Crystal	Symmetry	Case	Theory	Remark	Result	measured
Pb3ZrTi2O9	No. 25	under biaxial strain of +1% in the (001) plane	r²SCAN	doubtful	conduction-band effective mass 1.21 m_0	-
BaSrTi2O6	No. 25	+2.4% uniaxial deformation along [001], cell otherwise fixed	GGA-PBEsol	-	calculated Eg 2.15 eV	Ba0.5Sr0.5TiO3 (alloy, Pm-3m): optical gap = 3.2 eV (film, spin-coated at 8000 rpm on Si(100), annealed 850 C, reflectance Tauc plot)
LiZnPO4	No. 82	uniaxial strain ε = +1% along [001]	HSE06@PBE	-	calculated Eg 6.17 eV	-
Sc2MgHfO6	R-3	at 3 GPa	r²SCAN+rVV10	doubtful	hole effective mass mh* harmonically averaged over directions 1.132 m_0	-
CdHgSSe	No. 156	-	PBE+D3(BJ)	without LO-TO splitting	highest Γ-point phonon frequency 255 cm^-1	-
Al4NPAs2	No. 160	under 9 GPa pressure	B3LYP	-	calculated Eg 1.03 eV	-
RuCoSi4	No. 123	-	r²SCAN	-	cell volume per atom 13.6 Å3/atom	-
Pb2LaTaO6	R-3	-	GGA-PBE	doubtful	hole effective mass mh* harmonically averaged over directions 0.786 m_0	-
ScBi2AlO6	P-6m2	-	r²SCAN	-	conduction-band effective mass 0.32 m_0	-
Sc2Al3BN6	P3m1	-	HSE06	-	calculated smallest direct gap 3.661 eV	-
Ge4As2BrI	No. 8	-	GGA-PBEsol	-	enthalpy of formation -0.09 eV/atom	-
W5Nb	No. 65	-	MACE-MPA-0 (machine-learned potential)	-	cell volume per atom 16.4 Å3/atom	-
KSnH3	Pm-3m	-	LDA (VWN)	-	calculated Eg 0.00 eV	-
CdZn5S6	No. 156	under biaxial strain of +2% in the (0001) plane	HSE06@PBE	-	calculated smallest direct gap 2.523 eV	-
YGa2Al3N6	Cm	-	PET-MAD-S 1.6 (machine-learned potential)	-	arithmetic mean of the Voigt and Reuss shear moduli 84.18 GPa; VRH Young's modulus 218.3 GPa; Poisson's ratio from the Hill-averaged bulk and shear moduli 0.297; longitudinal sound velocity vl (polycrystalline) 7.966 km/s; speed of sound (shear waves, polycrystal) 4.282 km/s; θD^el 624.2 K	-
Pt3PdZn4	No. 25	-	GGA-PBEsol	-	lattice constant a 3.820 Å; unit-cell edge length b 3.949 Å; c-axis lattice parameter 7.488 Å; volumetric mass density 14.01 g/cm³; average nearest-neighbour interatomic distance 2.615 Å; shortest Pd–X distance (X in the first shell) 2.599 Å	-
Ga3AlP2As2	No. 25	-	PBE+D3	-	calculated smallest direct gap 1.072 eV	-
KBiTi2O6	No. 225	under 6 GPa pressure	GGA-PBE	-	calculated Eg 1.55 eV	K0.5Bi0.5TiO3 (alloy, P4mm) at ambient pressure: optical gap = 3.01 eV (ceramic, direct, (αhν)^2 plot, UV-visible Tauc plot)
Ta2MoS5Se	-	sheet	PET-MAD-S 1.6 (machine-learned potential)	-	enthalpy of formation -1.09 eV/atom	-
LiPbH3	No. 221	-	GGA-PBEsol	-	enthalpy of formation 0.15 eV/atom	-
Rb2PdC2	No. 164	under biaxial strain of +1.5% in the (0001) plane	AM05	-	lowest optical phonon frequency at Γ (imaginary shown as negative) 33.70 cm^-1; average high-frequency dielectric constant 5.289; long-wavelength refractive index n∞ averaged over polarisation directions 2.300	-
WMoO6	No. 85	uniaxial strain ε = -1.5% along [100]	GGA-PBE	doubtful: the result may have an error that comes from the set-up or the analysis	conduction-band effective mass 0.26 m_0	-
CoNi7Ge4Si4	No. 6	under biaxial strain of -1% in the (010) plane	GGA-PBEsol	-	density of states within about 0.4 eV of the Fermi energy 0.298 states/eV per atom; energy difference ΔE with respect to the unstrained lattice 1.218 meV per atom; average in-plane normal stress (+ tensile, − compressive) -1.616 GPa	-
Ge2Sb2Te5	No. 2	P-1 chemical order, 50% hetero-pairs	GGA-PBEsol	-	energy relative to the ordered Cm structure -5.567 meV per atom	-